Ta$_{2}$O$_{5}$ (tantalum(V) oxide) in Pmm2
functional: PBE
a-axis length: 3.866 angstrom
lattice parameter b: 7.416 angstrom
length of lattice vector c: 6.231 angstrom
ρ: 8.215 g/cc
avg. NN distance r$_{NN}$: 1.949 angstrom
shortest distance between tantalum and a neighbouring atom: 1.929 angstrom
experiment: Ta2O5 (phase not stated): density 7.93 g/cm³ (298 K)

ordered Hf$_{0.5}$Zr$_{0.5}$Se$_{2}$ in P-4m2
functional: GW (G0W0 from PBE)
calculated energy gap: 0.66 eV

LiMnS2 in R-3m, -2.25% biaxial strain in the (10-10) plane
functional: WC
remark: not the ground state
calculated energy gap: 0.00 eV

ordered PbZr$_{0.5}$Ti$_{0.5}$O$_{3}$ in Amm2
functional: r2SCAN+rVV10
remark: doubtful: it includes the strain energy of another functional's geometry
ΔE$_{f}$: -2.72 eV/atom

TaSi2 in Cmcm
functional: LDA
remark: doubtful: it includes the strain energy of another functional's geometry
relative energy E$_{rel}$ (reference: Fddd structure): 182.2 meV/atom

HfS$_{3}$SeSn, sheet
functional: PBE
work function φ: 6.39 eV

10H-carborundum in P3m1, +2% uniaxial strain along [0001]
functional: PBEsol
CBM effective mass: 0.49 mₑ
experiment: unstrained SiC (phase not stated): electron mass 0.6 m_e

S$_{3}$TeVW in Pmn2$_{1}$
functional: optB88-vdW
remark: doubtful
density of electronic states g(E) within roughly 0.4 eV on either side of the Fermi level: 0.483 states/eV per atom